Benchmark for EuHg2 (P6/mmm)

Lattice constant c: calculated: DFT (PBEsol) 3.49 Å | measured: 3.705 Å (AlB2 type)